DFT results

TlRbO (100) surface [No. 129], 7.6 Å film by HSE06@PBE → electron affinity χ 2.79 eV
wurtzite InSb [P63mc], (11-20) surface, 4.7 Å film by DFT-LDA → electron affinity χ 3.83 eV [expt.: InSb (F-43m): electron affinity 4.59 eV (300 K)]
rutile CrO2 [P42/mnm], (001) surface, 5.8 Å film by DFT-LDA → electron affinity χ 5.88 eV
TeO2 [P43212], (001) surface, 7.4 Å film by HSE06@PBE → electron affinity χ 2.46 eV
zinc-blende gallium arsenide (110) surface, 12.2 Å film by GGA-PBEsol → electron affinity χ 3.96 eV [expt.: electron affinity 4.07 eV (single crystal, (110) face, photoelectric threshold minus gap)]
CdHgZnSe3 [P3m1], (11-20) surface, 4.2 Å film by PW91 → electron affinity χ 3.93 eV
PtTe2, sheet by PW91 → electron affinity χ 4.06 eV
GaGeTe (gallium germanium telluride), neutral vacancy on the Te sublattice in a sheet, 24-atom cell by DFT-LDA (remark: doubtful) → electron affinity χ 4.81 eV
MgZnO2 [P3m1], (11-20) surface, 4.9 Å film by WC → electron affinity χ 3.11 eV
BAs (boron arsenide) [No. 194], 2D form, 2 layers by HSEsol → electron affinity χ 4.68 eV
CdZnNa4S4 (001) surface [No. 23], 21.8 Å film by r²SCAN → electron affinity χ 2.33 eV
orthorhombic cadmium stannate (010) surface, 14.9 Å film by HSE06@PBE → electron affinity χ 5.25 eV
MgSiAs2 (magnesium silicon arsenide), (11-20)-oriented slab, about 10 Å thick (on the ordered crystal's own axes), with P for the outermost As by GGA-PBE → electron affinity χ 4.25 eV
CsCNS [Pnma], (100) surface, 12.3 Å film by GGA-PBE → electron affinity χ 1.43 eV
PdCs2I6 (100) surface [No. 139], 18.5 Å film by r²SCAN → electron affinity χ 5.47 eV
Ga6Te3SeS2, 2D form by GGA-PBEsol (remark: doubtful) → electron affinity χ 4.34 eV